Calculated properties

fluorinated β-Ga2O3 (010) surface with an F coverage of 11.6 nm⁻², reaction Ga(OiPr)2* + F* → Ga vacancy + GaF(OiPr)2(g) at a top Ga atom (originally bonded to 3 F and 2 O), 1.37 nm² supercell; RPBE//r2SCAN+rVV10 (remark: not checked against measurements; a state may be metastable; the surface is metastable, as it has a lower form); desorption energy of the etch product 2.04 eV
LaF3(0001), reaction La(OiPr)2* + F* → La vacancy + LaF(OiPr)2(g) at a top La atom (originally bonded to 9 F), 1.33 nm² cell; ωB97M-V//r2SCAN+rVV10 (remark: not checked against measurements); desorption energy of the etch product 7.14 eV
fluorinated α-Al2O3(0001) with 10.2 F/nm², reaction Al(acac)3* → Al vacancy + Al(acac)3(g) at a top Al atom (originally bonded to 3 F and 3 O), restructured surface, 1.37 nm² supercell; rev-vdW-DF2//r2SCAN+rVV10 (remark: not checked against measurements; a state may be metastable; crowded by its periodic images; the starting site has a lower form; the surface has many rebuilt forms, and lower ones may exist); desorption energy of the etch product 4.72 eV
fluorinated m-HfO2(-111) with 18.3 F/nm², reaction Hf(NH2)3* + F* → Hf vacancy + HfF(NH2)3(g) at a top Hf atom (originally bonded to already come out onto the surface, 6.3 Å from its site, and has 6 F), restructured surface, 1.31 nm² supercell; rev-vdW-DF2//r2SCAN+rVV10 (remark: not checked against measurements; the surface has many rebuilt forms, and lower ones may exist; the surface is metastable, as it has a lower form); desorption energy of the etch product 3.35 eV
α-AlF3(01-12) at its fivefold-coordinated site, reaction Al(NMe2)* + 2 F* → Al vacancy + AlF2(NMe2)(g) at a top Al atom (originally bonded to 5 F), 1.92 nm² supercell; RPBE//r2SCAN+rVV10 (remark: not checked against measurements; a state may be metastable); desorption energy of the etch product 2.31 eV
fluorinated (10-10)-oriented wurtzite ZnO, fluorine areal density 11.9×10¹⁴ cm⁻², reaction Zn(OH)* + F* → Zn vacancy + ZnF(OH)(g) at a top Zn atom (originally bonded to 4 F and 1 O), 1.34 nm² supercell; HSE06-D3(BJ)//r2SCAN+rVV10 (remark: not checked against measurements; the surface is metastable, as it has a lower form); desorption energy of the etch product 2.90 eV
exposed (100) plane of delta-phase ZnCl2, reaction Zn(en)* + 2 Cl* → Zn vacancy + ZnCl2(en)(g) (en = ethylenediamine) at a top Zn atom (originally bonded to 4 Cl), 1.82 nm² supercell; r2SCAN+rVV10 (remark: not checked against measurements); desorption energy of the etch product 2.21 eV
fluorinated (111)-oriented slab of bixbyite In2O3 with 3.4 × 10¹⁴ fluorine atoms per cm², reaction In(HCOO)3* → In vacancy + In(HCOO)3(g) at a top In atom (originally bonded to 3 O and 3 F), 1.78 nm² supercell; RPBE//r2SCAN+rVV10 (remark: not checked against measurements; a state may be metastable); desorption energy of the etch product 1.38 eV
ScF3(100) (6-fold coordinated site), reaction Sc(CH3)* + 2 F* → Sc vacancy + ScF2(CH3)(g) at a top Sc atom (originally bonded to 6 F), 1.62 nm² supercell; RPBE//r2SCAN+rVV10 (remark: not checked against measurements; includes a rearrangement of the surface; the vacancy's form may be peculiar to r2SCAN+rVV10); desorption energy of the etch product 4.15 eV
GaF3(01-12) (6-fold coordinated site), reaction GaCl3* → Ga vacancy + GaCl3(g) at a top Ga atom (originally bonded to 6 F), 2.01 nm² supercell; r2SCAN+rVV10 (remark: not checked against measurements; a state may be metastable); desorption energy of the etch product 2.94 eV
(10-14) surface of NiCl2 with one extra NiCl2 unit, reaction Ni(CH3)* + Cl* → NiCl(CH3)(g) at the added Ni atom (originally bonded to 4 Cl), 1.44 nm² supercell; rev-vdW-DF2//r2SCAN+rVV10 (remark: not checked against measurements; another spin state is close in energy); desorption energy of the etch product 1.99 eV
HfF4 in the amorphous phase, reaction Hf(CH3)4* → Hf vacancy + Hf(CH3)4(g) at a top Hf atom (originally bonded to 6 F), 1.39 nm² supercell; RPBE//r2SCAN+rVV10 (remark: not checked against measurements; one site of one small amorphous model); desorption energy of the etch product -0.59 eV
fluorinated m-ZrO2(-111) with 18.0 F/nm², reaction Zr(acac)4* → Zr vacancy + Zr(acac)4(g) at a top Zr atom (originally bonded to already come out onto the surface, 6.4 Å from its site, and has 6 F), restructured surface, 1.33 nm² supercell; RPBE//r2SCAN+rVV10 (remark: not checked against measurements; a state may be metastable; crowded by its periodic images; includes a rearrangement of the surface; the surface has many rebuilt forms, and lower ones may exist; the surface is metastable, as it has a lower form); desorption energy of the etch product -0.85 eV
(001) surface of SnF4, reaction Sn(acac)2* + 2 F* → Sn vacancy + SnF2(acac)2(g) at a top Sn atom (originally bonded to 6 F), 1.65 nm² supercell; HSE06-D3(BJ)//r2SCAN+rVV10 (remark: not checked against measurements); desorption energy of the etch product 3.47 eV
β-ZrF4(-111), reaction Zr(hfac)3* + F* → Zr vacancy + ZrF(hfac)3(g) at a top Zr atom (originally bonded to 6 F), 1.80 nm² cell; HSE06-D3(BJ)//r2SCAN+rVV10 (remark: not checked against measurements; a state may be metastable); desorption energy of the etch product 1.88 eV
β-ZrF4 (100) facet, reaction Zr* + 4 F* → Zr vacancy + ZrF4(g) at a top Zr atom (originally bonded to 6 F), 1.54 nm² supercell; ωB97M-V//r2SCAN+rVV10 (remark: not checked against measurements); desorption energy of the etch product 3.49 eV